PET-OMat-S+D3(BJ) (machine-learned potential) predicts that Cs2TiClBr5 in I4mm has a formation energy of -1.87 eV atom⁻¹.
r²SCAN+rVV10+SOC predicts that Pb substituting for Al (PbAl) (next to 6 Al, 2 Cu and 6 Ni) in Al6 Co1 Cu2 Ni3 in Amm2 (sublattice concentration 1/12) (remark: doubtful: it includes the strain energy of another functional's geometry) has a ΔE$_{sub}$ of 2.95 eV.